Calculated properties

Pb2Sr [Pnma] was studied in DFT (r2SCAN), where its incompressibility equals 22 GPa.

Ta2ZrHfO9 [C2/m] was studied in hybrid DFT (HSE06), where its magnetization M equals 0.00 μB/atom.

The (10-2) face of AlGa7Sb4As4 [P2] was studied in r²SCAN+rVV10, where its surface energy γ equals 0.77 J m⁻².

Within r²SCAN+rVV10, ZnCdHg2S4 [Pmn2_1] is found to have a mass per unit volume of 6.19 g cm⁻³, an energy relative to competing phases of 27 meV/atom and a cohesive energy per atom of 2.63 eV atom⁻¹.

Ir2BiSbSe2 [P2_1] was studied in DFT (r2SCAN), where its calculated Eg (direct) equals 1.42 eV.

Within Boltzmann equation in PET-OMat, on a structure that the potential relaxed and DFT didn't, NiMg3O4 [Pm-3m] (temperature: 300) is found to have an average fractional linewidth Γ/ω at T = 300 K from the phonon BTE with an ML potential of 1.20 %, a fractional contribution of the wave-like channel to κph at T = 300 K from the BTE using a machine-learning potential (MLP) of 2.00 %, a four-phonon scattering fraction for heat-carrying phonons at 300 K (BTE, MLIP) of 7.0 % and a phonon mean free path at 50% cumulative lattice thermal conductivity at 300 K (BTE, machine-learning potential) of 94.6 nm.

Within r²SCAN+U, Ni4MoO5 [I4/m] is found to have a formation energy from the elements of -1.11 eV atom⁻¹.

Within DFT (r2SCAN), Ni2AsSe [P-6m2] (spin-orbit: if heavy) is found to have an electrical resistivity of a square nanowire 8 nm wide at 300 K (r2SCAN, with any SOC correction) of 36.0 μΩ cm.